Simulation summary

1. Na2CeCO7P [P21/m, monoclinic]: r2SCAN+U field gradient Vzz (Na) -1.09 ×10²¹ V/m², field gradient's asymmetry (Na) 0.16, quadrupole coupling size (Na) 2.75 MHz, highest NQR line (Na) 1.38 MHz, field gradient Vzz (C) 3.21 ×10²¹ V/m², field gradient's asymmetry (C) 0.28
2. Ca2MnPt4Ga3 [P-4m2]: DFT-r2SCAN field gradient Vzz (Ca) 1.21 ×10²¹ V/m², field gradient's asymmetry (Ca) 0.11, quadrupole coupling size (Ca) 1.19 MHz, highest NQR line (Ca) 0.256 MHz, field gradient Vzz (Mn) 0.80 ×10²¹ V/m², field gradient's asymmetry (Mn) 0.00
3. Pt4Ba2GeAs3 [P-4m2, tetragonal]: DFT-r2SCAN field gradient Vzz (Ba) 1.68 ×10²¹ V/m², field gradient's asymmetry (Ba) 0.33, quadrupole coupling size (Ba) 9.58 MHz, highest NQR line (Ba) 4.87 MHz, field gradient Vzz (Ge) -10.1 ×10²¹ V/m², field gradient's asymmetry (Ge) 0.00
4. AlY3 [Pm-3m, cubic]: DFT-r2SCAN field gradient Vzz (Y) 3.40 ×10²¹ V/m², field gradient's asymmetry (Y) 0.00, field gradient Vzz (Al) 0.00 ×10²¹ V/m²
5. Sn2ClF3 [P213, cubic]: DFT-r2SCAN field gradient Vzz (Cl) -2.19 ×10²¹ V/m², field gradient's asymmetry (Cl) 0.00, quadrupole coupling size (Cl) 4.32 MHz, highest NQR line (Cl) 2.16 MHz, field gradient Vzz (F) 9.51 ×10²¹ V/m², field gradient's asymmetry (F) 0.41
6. RhTaP [Pnma, orthorhombic]: DFT-r2SCAN field gradient Vzz (P) 1.27 ×10²¹ V/m², field gradient's asymmetry (P) 0.43
7. Pd3NiTi2HfAs4 [Pm, monoclinic]: DFT-r2SCAN field gradient Vzz (Hf) -7.80 ×10²¹ V/m², field gradient's asymmetry (Hf) 0.08, quadrupole coupling size (Hf) 636 MHz, highest NQR line (Hf) 136 MHz, field gradient Vzz (Ni) 0.74 ×10²¹ V/m², field gradient's asymmetry (Ni) 0.34
8. Ca2Ni2Al3 [C2/m]: DFT-r2SCAN field gradient Vzz (Ca) -3.88 ×10²¹ V/m², field gradient's asymmetry (Ca) 0.52, quadrupole coupling size (Ca) 3.83 MHz, highest NQR line (Ca) 0.797 MHz, field gradient Vzz (Ni) -3.28 ×10²¹ V/m², field gradient's asymmetry (Ni) 0.96
9. PtMgF6 [R-3, rhombohedral]: DFT-r2SCAN field gradient Vzz (Mg) -0.22 ×10²¹ V/m², field gradient's asymmetry (Mg) 0.00, quadrupole coupling size (Mg) 1.06 MHz, highest NQR line (Mg) 0.318 MHz, field gradient Vzz (F) 22.0 ×10²¹ V/m², field gradient's asymmetry (F) 0.13
10. TlFr4SbCl12 [P4/mmm, tetragonal]: r2SCAN+rVV10 field gradient Vzz (Fr) -5.84 ×10²¹ V/m², field gradient's asymmetry (Fr) 0.35, field gradient Vzz (Tl) 3.40 ×10²¹ V/m², field gradient's asymmetry (Tl) 0.00, field gradient Vzz (Sb) -0.83 ×10²¹ V/m², field gradient's asymmetry (Sb) 0.00
11. Rh5CsS8 [C2/m, monoclinic]: DFT-r2SCAN field gradient Vzz (Cs) -8.40 ×10²¹ V/m², field gradient's asymmetry (Cs) 0.82, quadrupole coupling size (Cs) 0.696 MHz, highest NQR line (Cs) 0.138 MHz
12. Ca3SbBO3 [P63/mmc, hexagonal]: DFT-r2SCAN field gradient Vzz (Sb) -4.11 ×10²¹ V/m², field gradient's asymmetry (Sb) 0.00, quadrupole coupling size (Sb) 53.9 MHz, highest NQR line (Sb) 16.2 MHz, field gradient Vzz (B) 2.83 ×10²¹ V/m², field gradient's asymmetry (B) 0.00
13. KNiAsO4·H2O [Pmn21, orthorhombic]: r2SCAN+U field gradient Vzz (K) -1.44 ×10²¹ V/m², field gradient's asymmetry (K) 0.38, quadrupole coupling size (K) 2.10 MHz, highest NQR line (K) 1.07 MHz, field gradient Vzz (Ni) -1.18 ×10²¹ V/m², field gradient's asymmetry (Ni) 0.01
14. Hf4C2BiS [P-6m2]: DFT-r2SCAN field gradient Vzz (S) 2.60 ×10²¹ V/m², field gradient's asymmetry (S) 0.00, quadrupole coupling size (S) 4.37 MHz, highest NQR line (S) 2.18 MHz
15. ordered NiPdSn0.5Si0.5 [P4mm, tetragonal]: DFT-r2SCAN field gradient Vzz (Ni) 2.55 ×10²¹ V/m², field gradient's asymmetry (Ni) 0.89, quadrupole coupling size (Ni) 10.0 MHz, highest NQR line (Ni) 5.62 MHz, field gradient Vzz (Sn) -7.66 ×10²¹ V/m², field gradient's asymmetry (Sn) 0.00
16. Zn4CuRh3Sr2 [P-4m2, tetragonal]: DFT-r2SCAN field gradient Vzz (Sr) -1.62 ×10²¹ V/m², field gradient's asymmetry (Sr) 0.62, quadrupole coupling size (Sr) 11.9 MHz, highest NQR line (Sr) 1.92 MHz, field gradient Vzz (Cu) 4.91 ×10²¹ V/m², field gradient's asymmetry (Cu) 0.00